Crystal & Space group & Theory & Remark & Energy of mixing from Pb and Al in the Fm-3m structure [meV/atom] \\
\hline
PbAl & P4/mmm & DFT (PBE) & doubtful: the cell and its end members may not have kept one structure & 282.9 \\